Computed values

r2SCAN predicts that the point defect O_i in baddeleyite (ZrO2) (charge 0, on the O site with 3 Zr at 2.05 to 2.16 Å) (remark: such values missed their lab check, which had only other elements) has an initial-state Zr 3d binding-energy shift from the perfect crystal (one atom 2.2 Å from the defect's centre) of 0.29 eV, an initial-state Zr 3d binding-energy shift from the perfect crystal (one atom 2.3 Å from the defect's centre) of 0.19 eV, an initial-state Zr 3d binding-energy shift from the perfect crystal (one atom 2.4 Å from the defect's centre) of 0.24 eV, an initial-state Zr 3d binding-energy shift from the perfect crystal (one atom 3.1 Å from the defect's centre) of 0.04 eV, an initial-state Zr 3d binding-energy shift from the perfect crystal (one atom 3.2 Å from the defect's centre) of 0.05 eV and an initial-state Zr 3d binding-energy shift from the perfect crystal (one atom 3.3 Å from the defect's centre) of 0.03 eV.
r2SCAN predicts that F on O's site in HfZrO4 [Pc] (polar orthorhombic phase, Hf and Zr in alternate (001) planes, charge +1, on the O site with 2 Hf at 2.04 to 2.13 Å and 1 Zr at 2.17 Å) (remark: such values missed their lab check, which had only other elements) has an initial-state Zr 3d binding-energy shift from the perfect crystal (one atom 2.3 Å from the defect's centre) of 0.26 eV and an initial-state Zr 3d binding-energy shift from the perfect crystal (one atom 3.2 Å from the defect's centre) of 0.13 eV.